DFT results

| Compound | Symmetry | Functional | Result | observed |
|---|---|---|---|---|
| LuWN3 | Pna2_1 | r2SCAN+rVV10 | density 11.51 g/cm³; energy above competing phases -55 meV/atom; cohesive energy 6.71 eV/atom | - |
| ZrSeS | P3m1 | r2SCAN meta-GGA | density 4.40 g/cm³; energy above competing phases 0 meV/atom; cohesive energy 5.41 eV/atom | - |
| PbPd(CN)4 | P2/c | r2SCAN+rVV10 | density 3.95 g/cm³; energy above competing phases 400 meV/atom; cohesive energy 5.43 eV/atom | - |
| SmTaO4 | C2/c | r2SCAN meta-GGA | density 8.51 g/cm³; energy above competing phases -65 meV/atom | density 8.55 g/cm³ (X-ray diffraction) |